## bare monoclinic HfO2(-111), surface Hf atom (bonded to 6 O, and to C of the adsorbate; 1.4 Å below the adsorbate-free surface's top heavy atom) beside intact adsorbed Ru(EtCp)2, coverage 0.76 per nm²
r2SCAN ΔSCF on r2SCAN+rVV10 geometries results
remark: its lab check passed, but had no case like this; less sure for a transition metal in a compound
hafnium 4f7/2 core-electron binding energy shift (ΔCEBE) from the same level in the substrate: 0.05 eV
Hf 4f7/2 core-level shift excluding final-state screening, relative to the same line of the substrate: 0.12 eV
final-state component of the Hf 4f7/2 CLS (referenced to the substrate line): -0.07 eV